Calculated properties

Mg2Si2AsP3 (C2), vanadium-for-Mg substitution, in the growth that favours it most / r²SCAN with HSE06 band edges / formation energy (EF = Eg/2) 1.46 eV
K3OI (Pm-3m), N on O's site, in the growth that favours it most / r²SCAN+rVV10 with HSE06 band edges / formation energy (EF = Eg/2) 2.54 eV
BaOHBr (Pnma), vacant H site / r²SCAN with HSE06 band edges / spectral width of the emission at room temperature (e⁻ capture, initial q = 0) 0.64 eV
Al2Cu2Te3S (C2), Al on the Cu site / r²SCAN+rVV10 with HSE06 band edges (remark: further charges may be stable) / E(0/2+) - E_VBM 1.22 eV / E_CBM - E(0/2+) 0.84 eV / E(2-/0) - E_VBM 1.97 eV / E_CBM - E(2-/0) 0.09 eV
Al2SrSe4 (Cccm), F-for-Se substitution, site 8l at 0.24 0.92 0 / r²SCAN+rVV10 with HSE06 band edges / E(0/1+) - E_VBM 2.63 eV / E_CBM - E(0/1+) 1.46 eV / E(1-/0) - E_VBM 2.70 eV / E_CBM - E(1-/0) 1.40 eV
LaPS (Pnma), (100) surface, ending in P over LaS, from the bulk band edges / r2SCAN / valence band maximum below the vacuum level 3.98 eV
Ca0.25Sr0.75MoO4 (I41/a), statistically disordered mixed crystal / r2SCAN / cell volume per atom 14.2 Å3/atom
NdZn2 (Imma), (011) surface, ending in NdZn over Zn / r2SCAN / Zn surface-atom displacement along the outward normal, referenced to the slab center -0.22 Å / Nd surface-atom displacement along the outward normal, referenced to the slab center 0.00 Å